Simulation summary

Q: What does HSE06 on r2SCAN geometries give for an O atom (bonded to 2 Ga and 1 Zn; 2.76 Å from the defect) at an O vacancy holding one H (charge -1; as H on metal; the missing O was bonded to 2 In and 1 Ga; nearest metals Ga at 1.7 Å, In at 1.9 Å, Ga at 3.3 Å, Zn at 3.6 Å and In at 3.7 Å) in low-density amorphous structure of InGaZnO4 at 4.75 grams per cubic centimetre (remark: such values missed their lab check; a learned potential made the glass; it may ionize in a larger cell; metals trap two of the electrons, and in HSE06 such forms are almost never as stable as charge +1)?
A: The quadrupole coupling C_Q of ¹⁷O is 5.19 MHz.

Q: What does PBEsol give for a kink in a ledge lying along [1-11] on the (110) surface plane of Mo in #229 (unreconstructed, from the vicinal (17 14 -5) surface with kinks 11.7 Å apart and terraces 9.1 Å wide, mean over the Mo atoms with 8 neighbours within 3.25 Å)?
A: The outward displacement from the bulk site (normal to the vicinal surface) is -0.19 Å, the mean change in its bond lengths from the bulk is -3.0 % and the centre of its occupied d states (relative to the Fermi level) is -2.22 eV.

Q: What does r2SCAN+rVV10 give for an unsupported 8-cation-layer (100) slab cleaved from ferroelectric o-HfO2 (Pca21) (polar axis c, bare) (remark: not checked against measurements)?
A: The spacing between cation layers 1 and 2 (counted from the surface, mean of both faces) is 2.646 Å, the spacing between cation layers 2 and 3 (counted from the surface, mean of both faces) is 2.632 Å, the spacing between cation layers 3 and 4 (counted from the surface, mean of both faces) is 2.620 Å and the spacing between cation layers 4 and 5 (counted from the surface, mean of both faces) is 2.618 Å.

Task: estimate the HSE06 result for V_O near the interface of SiO2 on Si0.5Ge0.5(001), Si0.5Ge0.5 lattice-matched in plane to Si (0.3 Å into the Si0.5Ge0.5 from interface 1, at a site bonded to 2 Si) (remark: one site in one model; shallow levels aren't counted).
Answer: stable charge across the gap of Si0.5Ge0.5 0.00 e

Task: estimate the transition-state theory on rev-vdW-DF2//r2SCAN+rVV10 result for the reaction [C4H10O3Si]H* + Ru(EtCp)2 → [C4H10O3Si]Ru(EtCp)* + EtCpH (Ru(EtCp)2 = bis(ethylcyclopentadienyl)ruthenium) at a full inhibitor layer of butyltrihydroxysilane (bound by Si(nBu)(OH)3 → SiC4H11O3* + H*; 2.8 per nm²) on SiOCH, modeled as methylated amorphous SiO2 with 2.8 Si-CH3 and 1.4 OH per nm² (1.45 nm² cell, gas at 10 Pa) (remark: not checked against measurements; one patch of a glass that a learned potential made; the slab may have a lower form; with estimated vibrations).
Answer: log10 of the net rate per site in s⁻¹, ignoring competing reactions (150 °C) -21.5, log10 of the net rate per site in s⁻¹, ignoring competing reactions (250 °C) -16.9 and log10 of the net rate per site in s⁻¹, ignoring competing reactions (350 °C) -14.3

Task: estimate the ωB97M-V//ωB97X-D3(BJ) result for the gas-phase dissociation ZnH(hmds)⁺ → ZnH + hmds⁺ (rearranged) (hmds: bis(trimethylsilyl)amido) (remark: not checked against measurements).
Answer: dissociation energy at 0 K 1.54 eV

Q: What does r2SCAN+rVV10 give for a shorted capacitor of wurtzite AlN (0001) between Co(0001) electrodes (8 cation planes thick, hcp Co strained to fit the film, abrupt single-domain model) (remark: not checked against measurements; an electrode reconstructed)?
A: The out-of-plane electric field in the film (negative if it opposes the polarization) is 0.9 MV/cm.

Task: estimate the LAK + defect scattering theory result for interstitial Ru in Ni2Al3 in P-3m1 (remark: not checked against measurements).
Answer: residual resistivity in the dilute limit (averaged over directions) 12.2 μΩ cm per at.%

Q: What does r2SCAN+rVV10 give for a Si atom (bonded to H and 3 N) of intact adsorbed SiH(NMe2)3 on (2×2)-O/Ru(0001) (0.25 ML, hcp hollow) (coverage 0.99 per nm²) (remark: at best metastable, as a reacted form is lower)?
A: The bond length Si-H is 1.68 Å, the bond length Si-N is 1.70 Å and the height above the adsorbate-free surface's top heavy atom is 1.9 Å.

Task: estimate the rev-vdW-DF2//r2SCAN+rVV10 result for RuCpEt(CO)2 adsorbed on Si(100)-(2×1), with one Cl on each dimer atom (coverage 0.85 per nm², intact) (remark: not checked against measurements).
Answer: adsorption energy (negative if bound) -0.44 eV

Task: estimate the binary-encounter-Bethe (BEB) theory on Hartree-Fock orbitals with an ωB97M-V threshold result for gaseous InH3(PH3) (name: trihydrido(phosphine)indium) (remark: not checked against measurements).
Answer: total electron-impact ionization cross section at 70 eV 10.2 Å², total electron-impact ionization cross section at 100 eV 9.66 Å², total electron-impact ionization cross section at 200 eV 7.50 Å², total electron-impact ionization cross section at 500 eV 4.41 Å² and total electron-impact ionization cross section at 1000 eV 2.69 Å²

Q: What does rev-vdW-DF2//r2SCAN+rVV10 give for the reaction O-H* + Hf(MeCp)2Me(OMe) → O-Hf(MeCp)2(OMe)* + CH4 (Hf(MeCp)2Me(OMe) = methoxo(methyl)bis(methylcyclopentadienyl)hafnium) on β-Si3N4(0001) with 6.0 OH/nm² and 6.0 NH/nm² (1.50 nm² cell) (remark: r2SCAN+rVV10 missed its lab check on barriers; a lower path may exist; the slab has a lower form)?
A: The activation barrier (from the adsorbed state) is 0.82 eV and the transition-state energy (relative to the separated reactants) is -0.15 eV.